Computed values

When Mn1 Ni2 Si1 in I4/mmm, no. 139 is calculated with r2SCAN, the K0 is 188 GPa.

When Ag1 Al5 S8 in F4̄3m, no. 216 is calculated with HSE06, the calculated minimum direct band gap is 2.40 eV.

When Li4GeSe4 in I222 is calculated with HSEsol, the formation enthalpy is -1.06 eV per atom.

We ran r2SCAN on Al13 Ce3 Ge6 Ni7 in R3m, no. 160 and found that its formation enthalpy is -0.58 eV per atom.

When Ac4 Cu3 Ir1 O12 in C2/m, no. 12 is calculated with r2SCAN, the cell volume per atom is 12.7 Å^3/atom.

We ran r2SCAN on Rb2 Te3 in Pmmn, no. 59 and found that its formation enthalpy is -0.87 eV per atom.

We ran G0W0 from r2SCAN on Ba2CdB6O12 in R-3 and found that its calculated minimum direct gap minus fundamental gap from G0W0, excluding exciton binding is 0.54 eV.

We ran r2SCAN fit to orders, mean field on copper(I) ferrite in Pna2₁, no. 33 (transition: Néel) and found that its T_N^MF (total-energy mapping) is 1190 K.

We ran PBE on Co5Sc2O12 in P-1 and found that its density ρ is 4.78 g cm⁻³, its decomposition energy ΔEd (compound minus competing phases) is 15 meV/atom, its atomisation energy per atom is 5.36 eV per atom and its total density of states (TDOS) at EF is 0.45 per eV per atom.

When As3 Ge3 K1 in Pnma, no. 62 is calculated with r2SCAN+rVV10, the density ρ is 4.51 g cm⁻³, the decomposition energy ΔEd (compound minus competing phases) is 13 meV/atom and the atomisation energy per atom is 3.43 eV per atom.

When Mn1 O6 Ru2 in P6₃/mcm, no. 193 is calculated with r2SCAN+U, the largest local moment is 4.15 Bohr magnetons and the μ0M is 0.11 T.

We ran r2SCAN on As2 P1 Si3 in P2/m, no. 10 and found that its total magnetic moment per atom is 0.00 μB/atom.

We ran r2SCAN linear response on MgMn4ZnAs4 in I-42m (transition: Curie) and found that its Curie-Weiss temperature from linear response is -2401 K.

When RhGeSe in P21/c is calculated with r2SCAN, the total magnetic moment per atom is 0.00 μB/atom.

We ran HSE06 on Al1 Br7 Pb1 Sn1 in P3, no. 143 and found that its calculated VBM–CBM gap is 3.27 eV.

When Lu2MnAu2 in P4/mbm is calculated with r2SCAN, the total magnetic moment per atom is 0.00 μB/atom.